Crystal & Symmetry & System & Functional & Result & measured \\
\hline
TaMoCo6 & P4/mmm, #123 & neutral Co vacancy (next to 8 Co and 4 Mo), calculated in a cell of 32 atoms & r²SCAN+rVV10 & mean density of states in a window of roughly ±0.4 eV centred on EF 0.629 states/eV per atom; spin polarization P close to the Fermi level -37.66 %; total spin magnetic moment of the cell 9.877 μ_B; largest on-site spin moment 0.871 μ_B & - \\
LaBi3Se4 & Pm-3m & - & LDA (VWN) & mean density of states in a window of roughly ±0.4 eV centred on EF 0.672 states/eV per atom & - \\
TaMoS2Te2 & P-6m2, #187 & - & PBE+D3(BJ) & mean density of states in a window of roughly ±0.4 eV centred on EF 0.523 states/eV per atom & - \\
tetragonal perovskite SrRuO3 & I4/mcm, #140 & - & r²SCAN & mean density of states in a window of roughly ±0.4 eV centred on EF 0.287 states/eV per atom; spin polarization P close to the Fermi level -72.16 %; largest on-site spin moment 1.437 μ_B & SrRuO3 (perovskite, Pnma): ordered moment = 1.4 μB (for Ru, neutron diffraction) \\
BaGa2H2 & P-3m1, #164 & - & LDA & mean density of states in a window of roughly ±0.4 eV centred on EF 0.064 states/eV per atom & - \\
AuCu3Sn4 & P-3m1, #164 & Fe atom occupying a Cu lattice site (next to 1 Au, 1 Cu and 6 Sn), 1 in every 12 substituted & PBEsol & mean density of states in a window of roughly ±0.4 eV centred on EF 0.383 states/eV per atom; spin polarization P close to the Fermi level -14.52 %; total spin magnetic moment of the cell 1.208 μ_B; largest on-site spin moment 1.377 μ_B & - \\
V2W5N7 & Amm2, #38 & C atom occupying a N lattice site (site 7 of 7), with 14.3% carbon & PBE & mean density of states in a window of roughly ±0.4 eV centred on EF 0.447 states/eV per atom & - \\
CuO & P42/mmc, #131 & H atom occupying an O lattice site, 1 in every 16 substituted & PBEsol & mean density of states in a window of roughly ±0.4 eV centred on EF 0.519 states/eV per atom & - \\